Simulation summary

Zr7Hf2 (space group P-62m) / optPBE-vdW / N(E) within ~0.4 eV of EF 1.174 states/eV per atom
AlAgZr2 (space group P4/mmm), Zr_Ag^× defect, simulation box of 32 atoms / HSEsol / N(E) within ~0.4 eV of EF 0.624 states/eV per atom
Sn2AuPd8 (space group P-1), Ga_Sn defect, 1 of 6 replaced / HSE06 / N(E) within ~0.4 eV of EF 0.305 states/eV per atom
ordered Ge2Sn1.5Si1.5C3 (space group Cm) / PBEsol / N(E) within ~0.4 eV of EF 0.157 states/eV per atom / ΔH_mix relative to Ge2Si3C3 (Pm) and Ge2Sn3C3 (Pm) 31.02 meV/atom
FeMoCr2Ta2 (space group C2/m) / r2SCAN / N(E) within ~0.4 eV of EF 0.719 states/eV per atom / spin polarization near EF 21.09 % / largest local magnetic moment (spin contribution) 2.473 μ_B
Ga5RuY (space group P4/mmm), Co_Ru defect, 1 of 4 replaced / PBEsol / N(E) within ~0.4 eV of EF 0.319 states/eV per atom
AlAu2Ti (space group Fm-3m) / r2SCAN / N(E) within ~0.4 eV of EF 0.563 states/eV per atom
NbMoN (space group P4/nmm) / mBEEF / N(E) within ~0.4 eV of EF 0.308 states/eV per atom
Ga5PdSc (space group P4/mmm), V_Pd^× defect, simulation box of 28 atoms / r2SCAN / N(E) within ~0.4 eV of EF 0.319 states/eV per atom
Cr3Si-type AlNb3, Lu_Nb defect, 4.17% Lu doping / r2SCAN / N(E) within ~0.4 eV of EF 1.090 states/eV per atom
ZnWNb14 (space group P4/mmm), V_Nb^× defect (site 4 of 5), simulation box of 32 atoms / r2SCAN / N(E) within ~0.4 eV of EF 1.064 states/eV per atom
SnGe5 (space group P-3m1) / PBEsol (remark: doubtful) / N(E) within ~0.4 eV of EF 0.150 states/eV per atom
Pd3CoLa2Ge4 (space group P4mm), Sr_La defect (18-fold site), 1 of 8 replaced / PBEsol / N(E) within ~0.4 eV of EF 0.660 states/eV per atom
SrAu2Ga2 (space group P4/nmm), neutral Au vacancy (4-fold site), 30-atom cell / PBEsol / N(E) within ~0.4 eV of EF 0.458 states/eV per atom
Cr2Y2C3 (space group C2/m) / AM05 / N(E) within ~0.4 eV of EF 0.626 states/eV per atom
AuCo3N (space group Pm-3m) / r2SCAN / N(E) within ~0.4 eV of EF 0.598 states/eV per atom / spin polarization near EF -70.52 % / largest local magnetic moment (spin contribution) 1.668 μ_B